Simulation summary

When the reaction Al(C2H5)(Cp)* → Al(Cp)* + C2H5* on Al-terminated Ni2Al3(10-11) is calculated with harmonic transition-state theory on r2SCAN+rVV10//rev-vdW-DF2 (remark: the same calculation in rev-vdW-DF2 missed its lab check on barriers; the barrier may be far too high, as the path may not begin at the reactant's lowest pose), the log10 of the reverse rate constant in s⁻¹ at 300 °C, per site at unit coverages is 5.0.

We ran harmonic transition-state theory on optB88-vdW//rev-vdW-DF2 on the reaction Rh(Cp)* + O* → Rh(cyclo[CCHCHCHCH])* + OH* on Rh(111) (remark: the same calculation in rev-vdW-DF2 missed its lab check on barriers; an adsorbate's ring lies on the surface, and has nearly left its metal) and found that its log10 of the reverse rate constant in s⁻¹ at 300 °C, per site at unit coverages is 2.5.

When the reaction Hf(NH2)Cp2Cl2* → Hf(NH2)Cp2Cl* + Cl* on Hf/N-terminated HfN(100) is calculated with harmonic transition-state theory on r2SCAN+rVV10//rev-vdW-DF2 (remark: the same calculation in rev-vdW-DF2 missed its lab check on barriers), the log10 of the reverse rate constant in s⁻¹ at 300 °C, per site at unit coverages is 1.9.

We ran harmonic transition-state theory on RPBE//rev-vdW-DF2 on the reaction Co(CO)2* → Co(CO)* + CO* on Al/Co-terminated CoAl(110) precovered with 6.6 CO per nm² (0.91 nm² cell) and found that its log10 of the reverse rate constant in s⁻¹ at 300 °C, per site at unit coverages is 5.7.

We ran harmonic transition-state theory on r2SCAN+rVV10//rev-vdW-DF2 on the reaction W(Cp)* → W(cyclo[CCHCHCHCH])* + H* on W(110) (remark: the same calculation in rev-vdW-DF2 missed its lab check on barriers; an adsorbate's ring lies on the surface, and has nearly left its metal) and found that its log10 of the reverse rate constant in s⁻¹ at 300 °C, per site at unit coverages is 2.7.

We ran harmonic transition-state theory on RPBE//rev-vdW-DF2 on SiHCl3* → SiHCl2* + Cl* on Ni/Si-terminated NiSi(111) with 1.9 (Cp) per nm² already adsorbed (supercell area of 1.54 nm²) (remark: the surface itself rearranges; the layer rearranges into a higher form than its reference, and a lower one may exist; a lower path, on which other bonds change too, may exist; the saddle is mainly another motion than the bond's breaking) and found that its log10 of the reverse rate constant in s⁻¹ at 300 °C, per site at unit coverages is -12.3 and its log10 of the reactive sticking probability at 300 °C, assuming no blocking by the layer is -19.0.

When the reaction CN* → C* + N* on Al/Cu-terminated θ-CuAl2(101) is calculated with harmonic transition-state theory on optB88-vdW//rev-vdW-DF2 (remark: the same calculation in rev-vdW-DF2 missed its lab check on barriers; the surface itself rearranges; the saddle has no imaginary mode on a rigid slab), the log10 of the reverse rate constant in s⁻¹ at 300 °C, per site at unit coverages is -5.4.

When the reaction H2O* + O* → 2 OH* on Al/Rh-terminated RhAl(110) precovered with 6.9 Al(CH3) per nm² (supercell area of 1.01 nm²) is calculated with harmonic transition-state theory on optB88-vdW//rev-vdW-DF2 (remark: the same calculation in rev-vdW-DF2 missed its lab check on clean surfaces' barriers; the surface itself rearranges; the layer rearranges into a higher form than its reference, and a lower one may exist; an adsorbed state may be short-lived), the log10 of the reverse rate constant in s⁻¹ at 300 °C, per site at unit coverages is 1.4.

We ran harmonic transition-state theory on RPBE//rev-vdW-DF2 on the reaction CO2* → CO* + O* on Ni-terminated δ-Ni2Si(100) (axes b < a < c) precovered with 5.7 CO per nm² (1.05 nm² cell) (remark: the layer rearranges into a higher form than its reference, and a lower one may exist) and found that its log10 of the reverse rate constant in s⁻¹ at 300 °C, per site at unit coverages is 0.9 and its log10 of the reactive sticking probability at 300 °C, assuming no blocking by the layer is -13.2.

We ran harmonic transition-state theory on rev-vdW-DF2 on the surface reaction SiH2I2* → SiH2I* + I* over PtSi(011), Si-terminated, axes b < a < c, with a preadsorbed Pt density of 17.7 per nm² (supercell area of 1.58 nm²) (remark: this method missed its lab check on clean surfaces' barriers; the surface itself rearranges; an adsorbed state may be short-lived; the saddle is mainly another motion than the bond's breaking; further bonds break past the saddle) and found that its log10 of the reverse rate constant in s⁻¹ at 300 °C, per site at unit coverages is -2.3.

We ran harmonic transition-state theory on RPBE//rev-vdW-DF2 on Al(C2H5)3* + RuCl2(CO)3* -> Al(C2H5)3Cl* + RuCl(CO)3* on Al/Ru-terminated RuAl (110) (remark: a bond is so stretched that an adsorbate may be little more than its pieces; the barrier may be too low, as DFT didn't follow the whole path) and found that its log10 of the reverse rate constant in s⁻¹ at 300 °C, per site at unit coverages is 4.7.

We ran harmonic transition-state theory on rev-vdW-DF2 on RuO(chd)* → Ru(chd)* + O* on the Ru(10-11) surface (chd: 1,3-cyclohexadiene) (remark: this method missed its lab check on barriers; an adsorbate's ring lies on the surface, and has nearly left its metal) and found that its log10 of the reverse rate constant in s⁻¹ at 300 °C, per site at unit coverages is 7.3.